Computed values

At the PBEsol level, Mn at the Ir(111)/TiN(001) coincidence interface (area per solute 1.02 nm², supercell with 16:11 surface cells, rotation angle 4.3°, in-plane strains in TiN of 3.6% and 0.3%) (remark: the same calculation in r2SCAN missed its lab check; an idealized interface, with no sites tried inside the TiN) shows a Δ(2γ_int) per solute atom in the Rice-Wang model, solute on the Ir fracture surface (negative = embrittling) of -0.27 eV.
According to harmonic transition-state theory on rev-vdW-DF2, the reaction IrCp(CO)2* → Ir(cyclo[CCHCHCHCH])(CO)2* + H* on Al/Ir-terminated IrAl(110) (remark: this method missed its lab check on barriers; an adsorbate's ring lies on the surface, and has nearly left its metal) has a log10 of the reverse reaction rate per site in s⁻¹ at unit coverages and 300 °C of 3.2.
According to rev-vdW-DF2, N2H4* on Ru(10-15) at an EtCp precoverage of 1.8 nm⁻² (in-plane cell area 1.69 nm²) has an adsorbate net charge from Bader charge analysis of 0.11 e, a work function change upon adsorption, ΔΦ of -0.41 eV and a largest harmonic frequency of the adsorbed species of 3402 cm-1.
At the LC-ωPBE-D3(BJ)/SMD//B3LYP-D4 level, OH⁻(aq) cleavage of the Si-O linkage in SiF3-OAl(OH)3⁻, a cluster representing Al silicate (3 extra explicit H2O, [etchant] = 1 M, associative pathway) (remark: this method missed its lab check; continuum solvation is poor at so high a charge; the metal has fewer neighbors than in many solids, so may react far more easily than its film; the metal may hold too few waters; forms with a further bridge, which can be much lower, were left out) shows a ΔG‡ at 25 °C (maximum rise in G from the reactants or any prior minimum) of 70.5 kJ mol⁻¹ and a log10 of the pseudo-first-order Eyring rate constant per bond in s⁻¹ at 25 °C and 1 mol/L etchant of 0.4.
According to PBEsol on HSE06 geometries, Ge on Zr's site next to Hf on Zr's site in monoclinic ZrO2 in P21/c (charge +1, spin 1/2, about C1 symmetry, nucleus: Ge with 6 O at 1.85 to 2.15 Å, part of the defect, 2.88 Å from the atom with the most spin) has an e²qQ/h of ⁷³Ge of -19.9 MHz and a site spin magnetisation (Voronoi-cell integration) of -0.002 electrons.
At the r²SCAN+rVV10 level, the reaction Ga(C2H5)3(g) → Ga(C2H5)2* + C2H5* (dissociative adsorption; Ga(C2H5)2 goes to the P atom and C2H5 to the Ga atom) at the two atoms of one dimer (bare Ga and bare P) on clean (2×4)-reconstructed (001) surface of GaP with mixed dimers (A = 2.36 nm² per surface cell) shows a net charge of the reacting P atom from Bader analysis of the transition state of -0.92 e and a net charge of the reacting C atom from Bader analysis of the transition state of -0.47 e.
According to RPBE on rescaled r²SCAN geometries, a free-standing wire, 0.92 nm across and running along [100], of HfSi2 in Cmcm (periodic Hf5Si10 cell of 15 atoms, current parallel to the wire, at 300 K) (remark: not checked against measurements; partly reconstructed from the ideal cut; its moments gain little, and may vanish with more k-points) has a ballistic conductance Gb of 2.81 G₀, a specific ballistic conductance Gb/A of 0.321 ×10¹⁵ S/m², a ballistic conductance per area normalized to the bulk value of 0.847, a (σ/τ)/(σ/τ)_bulk at equal constant τ of 0.440 and a percentage of ballistic conductance carried by majority-spin electrons of 51 %.
At the rev-vdW-DF2 level, 1,3-C6H8 on PF3-precovered Mo(110) (3.6 nm⁻²) (1.12 nm² cell, chd: 1,3-cyclohexadiene) (remark: this method missed its lab check on clean surfaces) shows an E_ads (negative if bound) of -2.68 eV and a change in adsorption energy relative to the clean surface (positive = weaker binding) of -0.01 eV.
According to PBEsol on rescaled r²SCAN geometries, a freestanding 1.91-nm-thick (10-10)-oriented thin film of Re in P63/mmc (16 atomic layers, Re termination top and bottom, bulk-truncated d12 = 0.80 Å) (remark: not checked against measurements) has an excess energy with respect to bulk at 0 K of 0.312 eV per atom and an energy relative to bulk, normalised to the nominal surface area (T = 0 K) of 3.27 J m⁻².
At the r2SCAN level, a Ga atom (bonded to 4 O; 3.35 Å from the defect) (the lower in shift of 2 such) at interstitial H (charge -1; as H on metal; nearest metals Ga at 1.8 Å, In at 1.9 Å, Ga at 3.1 Å, Ga at 3.3 Å and Ga at 3.3 Å) in amorphous InGaZnO_x (In/Ga/Zn molar ratio 1/3/2) (remark: not checked against measurements; a learned potential made the glass; usually not the lowest form at this charge; includes a lasting rearrangement of the glass; without the cell's charged background, about 0.2 eV higher per unit of positive charge; with the core hole its sign may differ) shows an initial-state chemical shift of the Ga 1s binding energy from its mean in the defect-free film of 0.00 eV and a defect-induced initial-state shift in the Ga 1s binding energy of the same atom of 0.02 eV.
According to HISS, the indium-hydrogen pair (In_Zn–H_i) in wurtzite ZnO (total magnetic moment 1 μB for q = +1 and 0 μB for q = 0, metastable configuration at q = +1) (remark: one charge is never the lowest (negative U); the pair isn't bound at some charges; such values missed their lab check) has an E(q = +1, Req of q = 0) − E(q = +1, Req of q = +1) of 1.05 eV, a HR factor, q = +1, starting at the q = 0 geometry of 31, an effective vibrational quantum ħΩ at charge +1 along the generalized coordinate Q between charge states +1 and 0 of 30 meV, an E(q = 0, Req of q = +1) − E(q = 0, Req of q = 0) of 1.36 eV, a HR factor, q = 0, starting at the q = +1 geometry of 32 and an effective vibrational quantum ħΩ at charge 0 along the generalized coordinate Q between charge states +1 and 0 of 39 meV.
At the r2SCAN level, ZrN in Fm-3m (sheared along [1-10] on (110), cell otherwise free to relax) shows a minimum eigenvalue of the acoustic tensor at 10.5% shear strain of 85.6 GPa.
According to r2SCAN, Mg_Al at the Σ3 (111)[1-10] STGB in CsCl-type RhAl (solute coverage of one atom per 0.61 nm²) (remark: not checked against measurements; the fracture surfaces are metastable) has a change in Griffith work of interfacial separation per solute atom (Rice-Wang, negative if embrittling), solute at the energetically preferred site on either fracture surface of -0.46 eV, a solute-induced change in work of separation, with the solute at its most stable site on either fracture surface of -0.12 J m⁻² and a FS segregation energy of the solute from a substitutional site in bulk RhAl, minimum-energy site on either fracture surface (negative = bound) of -0.36 eV.
At the B3LYP-D4/C-PCM level, the second transition state in the aqueous cleavage of the Si-N bond of Si(NH2)2(OH)-NH2 (a cluster model of silicon nitride) by F⁻ with NH4⁺ (3 further explicit waters, etchant at 1 mol/L, its parts already together, associative path; at this point: Si-N breaks) shows a d(Si–N) for the bond to the leaving group of 3.021 Å and an abs(ν_imag) of 55 cm-1.
According to HSE06-D3(BJ)//r²SCAN+rVV10, the etch step CH3F(g) → CH3 (on 1 Ge) + F (on 1 Si) (CH3F breaking its C-F bond) on bare Si0.5Ge0.5(100) in the p(2×2) buckled-dimer reconstruction (simulation cell of 1.22 nm²) (remark: not checked against measurements; one random arrangement of the alloy) has a reactant adsorption energy (negative if bound) of -0.35 eV and an energy change on forming the product from the separated reactants of -3.02 eV.
At the r²SCAN on r²SCAN+rVV10 geometries level, the adsorbed product of the step O-GaEt2* + H2O → O-GaEt(OH)* + C2H6 (earlier: GaEt3 binds at O-H and loses Et as C2H6) on hydroxylated cubic bixbyite In2O3(111) (3.4 bridging OH/nm²) (adsorbed at a surface density of 0.56 × 10¹⁴ per cm²) (remark: the product may have lower forms) shows a vacuum level (VL) shift due to the adsorbate, referenced to the adsorbate-free surface of 0.28 eV.
At the LAK ΔSCF on r²SCAN geometries level, a Zn atom (neighbours O at 1.95, 1.95, 2.00 and 2.10 Å; nearest metal Zn at 2.86 Å; 2.65 Å from the defect) at an O vacancy (charge +2; the missing O was bonded to 2 In and 1 Zn; nearest metals In at 2.4 Å, In at 2.4 Å, Zn at 2.7 Å, Zn at 3.0 Å and Zn at 3.4 Å) in amorphous InZnO_x (In/Zn = 1/3) (remark: not checked against measurements; a learned potential made the glass; without the cell's charged background, about 0.2 eV higher per unit of positive charge) shows a ΔEB(Zn 2p) with respect to the pristine-film Zn average of 0.14 eV.
At the PBEsol on HSE06 geometries level, interstitial H in diamond-cubic Ge in Fd-3m (at the measured lattice, charge 0, spin 1/2, about D3d symmetry) (remark: this charge is never the stable one; probably depends on the cell's size) shows a combined contribution of all germanium atoms to the net spin magnetisation of 0.97 electrons and a combined contribution of all hydrogen atoms to the net spin magnetisation of 0.03 electrons.
According to PBEsol on HSE06 geometries, the gallium-lanthanum pair (GaHf–LaHf) in HfZrO4 in Pc (polar orthorhombic polymorph, (001) planes occupied alternately by hafnium and zirconium, defect with net charge -1, electron spin 1/2 and symmetry close to C1) (remark: this charge is never the stable one) has a combined contribution of all gallium atoms to the net spin magnetisation of 0.00 electrons, a combined contribution of all hafnium atoms to the net spin magnetisation of -0.01 electrons, a combined contribution of all lanthanum atoms to the net spin magnetisation of 0.02 electrons, a combined contribution of all oxygen atoms to the net spin magnetisation of 0.99 electrons and a combined contribution of all zirconium atoms to the net spin magnetisation of 0.00 electrons.
At the LC-ωPBE-D3(BJ)/SMD//B3LYP-D4 level, the wet chemical oxidation of the Si-Si bond in silicon (cluster model SiH(SiH3)2-SiH3) by aqueous HO2⁻ (+1 explicit H2O, [etchant] = 1 M, multi-step oxidation mechanism) (remark: this method missed its lab check; with so few waters the separated reactants lie too high, so the etchant seems too reactive) shows a ΔG of the reactant complex vs. separated reactants (25 °C) of 35.5 kJ mol⁻¹, a ΔG (separated reactants → intermediate, bond uncleaved, T = 25 °C) of 14.8 kJ mol⁻¹, a free energy of the second transition state (formation of the Si-O bond with cleavage of the Si-Si and O-O bonds) with respect to the isolated reactants at 25 °C of 52.2 kJ mol⁻¹ and a free energy of the product complex with respect to the isolated reactants at 25 °C of -475.0 kJ mol⁻¹.
At the rev-vdW-DF2 level, Ir(CH2CHCH2)3 adsorbed on CO-precovered Ir(211) with 7.7 CO per nm² (in-plane cell area 1.82 nm²) shows an adsorbate net charge from Bader charge analysis of 0.26 e, a work function change upon adsorption, ΔΦ of -0.81 eV and a largest harmonic frequency of the adsorbed species of 3136 cm-1.
At the B3LYP-D4/C-PCM level, the first transition state in the aqueous cleavage of the Si-Si bond of SiF-Si at a corner of a ten-atom cage cut from silicon and capped with H, as on a (111) face (a cluster model of silicon) by F⁻ with NH4⁺ (3 further explicit waters, etchant at 1 mol/L, its parts already together, associative path; at this point: Si-F forms) shows a length of the Si–Si bond to the leaving group of 2.350 Å, an abs(ν_imag) of 91 cm-1, a length of the forming Si–F bond of 2.126 Å and an angle of the bond being formed to the leaving-group bond of 85 deg.
According to ωB97X-D3(BJ), the abstraction reaction MoF6 + GeH3 → MoF5 + GeH3F in the gas phase has a Hirshfeld charge q(Mo) in the first product of 1.08 e, a Ge-F distance (new bond, second product) of 1.75 Å, a Mayer bond order of the second product's new germanium–fluorine bond of 0.92 and a Hirshfeld charge at the Ge center of the second product of 0.41 e.
At the DD-RSH-CAM level, gold replacing germanium (AuGe) in alpha-quartz GeO2 in P3121 shows a luminescence band width at 300 K for capture of an electron by the defect with charge 0 of 0.68 eV.
According to LAK with a full core hole on r²SCAN geometries, an O atom (neighbours In at 2.05 Å (which has 5 O), In at 2.08 Å (5 O), In at 2.09 Å (5 O)) in amorphous InZnO_x (In/Zn = 5/1) (sample 4, generated by quenching, no defect introduced, smeared by 1 eV, energy axis anchored to the peak position measured for ZnO) (remark: not checked against measurements; a learned potential made the glass) has an oxygen K-edge photoabsorption cross section at peak 1 of 2 of 0.92 Mb and a maximum cross-section σ_max of O K-edge absorption peak 2 of 2 of 0.88 Mb.
According to HSE06 on r²SCAN geometries, Si-doped α-Ga2O3 (R-3c) with 6.25% of the Ga sites substituted (2.6×10²¹ cm⁻³) (regularly spaced neutral dopants, constrained to the pristine r2SCAN cell, no SO coupling) (remark: this method missed its lab check) has a Fermi energy EF above the valence-band maximum (VBM) of 6.165 eV, a m*e,opt of 0.504 m₀ and an intraband plasma frequency of 2.66 eV.
According to HSE06 ΔSCF on r²SCAN+rVV10 geometries, a surface Cu atom (bonded to 2 O, and to Si of the adsorbate; 0.3 Å below the adsorbate-free surface's top heavy atom) beside reacted Si2H6 (split into SiH3 (on Cu and O) and SiH3 (on Cu)) on bare Cu2O (111) substrate (adsorbed at a surface density of 0.81 × 10¹⁴ per cm²) (remark: its lab check passed, but had no case like this; another termination may be more stable; the surface is metastable, as it has a lower form; includes a rearrangement of the slab; its calibration, in a metal, may not carry over; other products may be lower; less sure for a transition metal in a compound) has an EB(Cu 2p3/2) (adsorbate-free surface E_vac = 0, calibrated to one experimental line) of 937.83 eV.
According to HSE06 ΔSCF on r²SCAN geometries, an O atom (neighbours Zn at 1.95 Å (which has 4 O), In at 2.10 Å (5 O), In at 2.20 Å (5 O), In at 2.37 Å (6 O); 1.8 Å from the defect) at an O vacancy (charge +2; the missing O was bonded to 2 In and 2 Zn; nearest metals Zn at 1.8 Å, Zn at 2.0 Å, In at 2.4 Å, In at 2.4 Å and Ga at 3.1 Å) in amorphous In-Ga-Zn oxide (In:Ga:Zn = 5:1:3) (remark: not checked against measurements; a learned potential made the glass; includes a lasting rearrangement of the glass; without the cell's charged background, about 0.2 eV higher per unit of positive charge) has a ΔEB(O 1s) with respect to the pristine-film O average of 0.19 eV.
At the r²SCAN+rVV10 on r²SCAN geometries level, cleavage on the (210) plane of LiF in Fm-3m (cut between atomic planes 0.89 Å apart, with Li and F outermost on both sides) (remark: not checked against measurements) shows a relaxed cleavage energy (sum over both faces, 1×1 cell) of 1.68 J m⁻², an ideal work of separation W_sep to create two unrelaxed surfaces of 1.937 J m⁻² and an ideal cleavage strength (rigid separation, estimated at the opening where the r2SCAN stress peaks) of 13.4 GPa.
At the LAK on r²SCAN geometries level, an O atom (neighbours Ga at 1.84 Å (which has 3 O), Ga at 1.87 Å (5 O), In at 2.18 Å (5 O); 3.15 Å from the defect) at an O vacancy holding one H (charge 0; as H on metal; the missing O was bonded to 1 In and 2 Ga; nearest metals Ga at 1.8 Å, In at 2.1 Å, Ga at 2.8 Å, In at 3.5 Å and Ga at 3.7 Å) in amorphous InGaO_x (In/Ga = 1/1) (remark: not checked against measurements; a learned potential made the glass; it may ionize in a larger cell; this form is never the stable one in HSE06) shows a ¹⁷O Fermi contact term of -59.6 MHz, a ¹⁷O hyperfine tensor eigenvalue closest to zero of -48.3 MHz, a ¹⁷O HFC tensor principal value of intermediate magnitude of -49.1 MHz and a ¹⁷O HFC tensor principal value of greatest magnitude of -81.5 MHz.
According to HSE06, Mo on Ti's site in tetragonal SrTiO3 in I4/mcm (charge 0, spin 1, about C4h symmetry, nucleus: Mo with 6 O at 1.96 to 2.02 Å, part of the defect and with the most spin) (remark: transition-metal guests' couplings missed their lab check; some of the distortion may be the host's own; the orbital term is left out, and may be large) has a ⁹⁵Mo Fermi contact coupling of 78.5 MHz and an anisotropic ⁹⁵Mo hyperfine constant b (A∥ = a + 2b) of -14.4 MHz.
At the LAK on r²SCAN geometries level, an O atom (bonded to 1 In and 2 Ga; 2.51 Å from the defect) at an O vacancy holding two H (charge 0; as two H on metals; the missing O was bonded to 2 Ga and 1 Zn; nearest metals Ga at 1.8 Å, Ga at 2.4 Å, Zn at 2.6 Å, Ga at 3.0 Å and Ga at 3.6 Å) in amorphous InGaZnO_x (In/Ga/Zn molar ratio 1/4/1) (remark: such values missed their lab check; a learned potential made the glass; includes a lasting rearrangement of the glass) shows a nuclear quadrupole coupling constant C_Q of ¹⁷O of 4.44 MHz.